At the r2SCAN meta-GGA level, C on Si's site next to Mg on Si's site in α-quartz SiO2 (P3221) (charge -2) (remark: such values missed their lab check) shows an initial-state O 1s binding-energy shift from the perfect crystal (one atom 0.7 Å from the defect's centre) of -3.07 eV, an initial-state O 1s binding-energy shift from the perfect crystal (one atom 2.1 Å from the defect's centre) of -1.61 eV, an initial-state O 1s binding-energy shift from the perfect crystal (one atom 2.4 Å from the defect's centre) of -3.99 eV, an initial-state O 1s binding-energy shift from the perfect crystal (one atom 2.5 Å from the defect's centre) of -1.55 eV, an initial-state O 1s binding-energy shift from the perfect crystal (one atom 2.7 Å from the defect's centre) of -1.44 eV and an initial-state O 1s binding-energy shift from the perfect crystal (one atom 2.9 Å from the defect's centre) of -3.99 eV.
At the r2SCAN meta-GGA level, a fluorine interstitial (F_{i}) in monoclinic zirconium(IV) oxide (charge -1) (remark: such values missed their lab check) shows an initial-state O 1s binding-energy shift from the perfect crystal (one atom 2.3 Å from the defect's centre) of -0.49 eV, an initial-state O 1s binding-energy shift from the perfect crystal (one atom 2.4 Å from the defect's centre, the lower in value of 2 sorts there) of -0.36 eV, an initial-state O 1s binding-energy shift from the perfect crystal (mean over 2 atoms 2.4 Å from the defect's centre, the higher in value of 2 sorts there) of -0.29 eV, an initial-state O 1s binding-energy shift from the perfect crystal (one atom 2.5 Å from the defect's centre) of -0.33 eV, an initial-state O 1s binding-energy shift from the perfect crystal (one atom 2.6 Å from the defect's centre) of -0.12 eV and an initial-state O 1s binding-energy shift from the perfect crystal (one atom 2.8 Å from the defect's centre) of -0.20 eV.